DFT results

crystal & symmetry & system & functional & result \\
\hline
HfSi (hafnium monosilicide) & Pnma & at the lattice parameters of TiSi & PBE & density of states within about 0.4 eV of the Fermi level 0.223 states/eV per atom \\
Ta2TiC3 & C2/m & -4.5% uniaxial strain along [100] & PBEsol & volume 10.3 Å³/atom \\
Pb$_{2}$Ge$_{2}$Se$_{2}$TeS & Pm & - & rVV10 & volume 28.7 Å³/atom \\
CdMgF$_{4}$ & Cmmm & - & SevenNet-l3i5 (machine-learned potential) & formation energy -2.88 eV/atom \\